First-principles data

r²SCAN run on KCd2InSe4 [I-42m, no. 121] finished: lattice constant a = 6.900 Å, lattice constant c = 10.36 Å, density = 4.679 g/cm³, mean distance to the nearest neighbour = 2.678 Å, mean distance from Se to its 3 nearest neighbours = 2.660 Å
HSE run on Zr2NbIr2 [Immm, no. 71] finished: formation energy = -0.7 eV/atom